Calculated properties

HSE06 gives hexagonal Mg3Y3Cu2Ga(10-10) (No. 189) (12.9 Å film) a near-Fermi-level density of states (DOS, window half-width ≈ 0.2 eV) of 0.536 states/eV per atom. HSEsol+SOC predicts that orthorhombic V5Ge(010) (No. 65) (6.1 Å film) has a computed VBM–CBM gap of 0.00 eV. LDA predicts that a thin (11-20)-oriented layer of PdAgSn2 (about 10 Å thick) has a workfunction of 4.73 eV. PBEsol gives copper replacing palladium in tetragonal Co3Pt2Pd2Ni (No. 115) (1 in 8) a near-Fermi-level density of states (DOS, window half-width ≈ 0.4 eV) of 1.263 states/eV per atom, a spin polarization near the Fermi level of -58.42 %, a total spin moment per cell of 30.25 Bohr magnetons and a maximum local spin moment of 1.890 Bohr magnetons. HSE06 gives a two-dimensional (2D) nanosheet of trigonal PtSnMoS6 (No. 149) (3 layers) a computed minimum vertical band gap of 0.392 eV. PET-MAD-S 1.6 (machine-learned potential) gives trigonal Ba2SrS3(10-10) (No. 164) (11.4 Å film) a surface energy γ of 1.02 J/m2. PBEsol predicts that tetragonal PrMnSi(100) (No. 129) (3.9 Å film) has a workfunction of 3.03 eV. r2SCAN gives vanadium replacing titanium (site 1 of 4) in tetragonal Ti4ZnAl11 (No. 99) (25% V) a lattice constant a of 3.859 Å, a unit cell dimension c of 16.34 Å, a ⟨d⟩ from the doped site to its 12 NNs of 2.771 Å and a relative change in mean atomic volume of -1.798 %.